First-principles data

beta-tungsten diphosphide, neutral phosphorus vacancy (V_P) (4-fold site), cell size N_atoms = 36; DFT-PBEsol; density of states within about 0.4 eV of the Fermi level 0.325 states/eV per atom
CsC8 [P6/mmm]; PET-OMat-S (machine-learned potential); volume 15 Å³/atom
CuZnO2 [P3m1, #156], neutral oxygen vacancy (V_O) (site 1 of 6), cell size N_atoms = 48; r2SCAN+D3(BJ); density of states within about 0.4 eV of the Fermi level 0.564 states/eV per atom
ordered CuCl0.5I0.5 [Pmc21, #26], (010) surface plane, 14.0 Å thick film; PBE+D3(BJ); calculated band gap 0.9 eV
TaMoN2 [P-3m1, #164], (10-10) surface plane, 5.0 Å thick film; WC (remark: doubtful); density of states within about 0.2 eV of the Fermi level 0.405 states/eV per atom
WC-type niobium mononitride; PET-OMAD-S (machine-learned potential); energy of formation -1.4 eV/atom; vs expt.: NbN (phase not stated): formation enthalpy -236.4 kJ/mol (298.15 K)
WMoAl10 [P312]; DFT-PBEsol; bulk modulus 130 GPa
TiTaGe2Si2 [F222, #22], (110) surface plane, 6.3 Å thick film; DFT-PBEsol; surface energy 2.0 J/m2
α′-Ag3In [Pm-3m], Mg substituting for Ag, 1 in 24; DFT (r2SCAN); density of states within about 0.4 eV of the Fermi level 0.295 states/eV per atom
VNiF [R3m, #160]; DFT-PBE; bulk modulus 82 GPa
A15 Mo3Ir, gold substitutional on iridium (Au_Ir), 1 out of 8; MACE-MPA-0 (machine-learned potential); substitution energy 1.3 eV
InAl2P3 [I-4m2, #119]; DFT-PBEsol; mean electronic relative permittivity 9.073; long-wavelength refractive index (mean over directions) 3.012
BaMgSi [P4/nmm, #129]; r2SCAN+rVV10 (remark: doubtful: it includes the strain energy of another functional's geometry); energy of formation -0.5 eV/atom
H8AsPF2 [Cm, #8]; DFT (LDA) (remark: doubtful: it includes the strain energy of another functional's geometry); energy of mixing from H4PF and H4AsF in the P63mc structure 0.263 meV/atom
Fe2CoNi [P4/mmm]; DFT-PBE; net moment 2.0 μB/atom
ordered Ca3Sn0.5Ge0.5O [Fm-3m, #225], neutral native tin interstitial (Sn_i), 30-atom cell, μi = μi(pure element); PBE+D3(BJ) (remark: doubtful: it includes the strain energy of another functional's geometry); defect formation energy 2.7 eV
Al2BAs3 [P3m1, #156], (11-20) surface plane, 3.8 Å thick film; DFT-PBEsol; ionization energy 5.5 eV
2H-WSSe [P63mc, #186]; vdW-DF-cx; energy of formation -0.8 eV/atom
titanium orthosilicate [Cmmm, #65], (010) surface plane, 15.7 Å thick film; HSE03; electron affinity 6.3 eV
aluminium phosphate [P21, #4]; revPBE+D3(BJ); calculated smallest direct gap 5.779 eV
Ga5N2Sb2As [C2]; DFT-PBEsol; energy of formation -0.1 eV/atom
Ta [Im-3m], (001) surface, 16.4 Å film; DFT-PBEsol; work function 3.9 eV; vs expt.: work function 4.15 eV (single crystal, (001) face)
Hf4CN [Cmmm, #65], (100) surface plane, 3.8 Å thick film; DFT-PBE; work function 3.9 eV
platinum(IV) sulfide [P-3m1, #164]; r2SCAN+rVV10 (remark: doubtful: it includes the strain energy of another functional's geometry); energy of formation -0.5 eV/atom; vs expt.: formation enthalpy -26.4 kcal/mol (298 K)